Calculations on an O vacancy near the interface of SiO$_2$ on the polar faces of 4H-SiC (5.3 Å into amorphous SiO$_2$ from interface 2 (C face, (000$\bar{1}$), of 4H-SiC), site bonded to 2 Si) with TASK (remark: one site in one model; shallow levels aren't counted) yield a stable net charge throughout the forbidden gap of the 4H polytype of SiC of 0.00 e.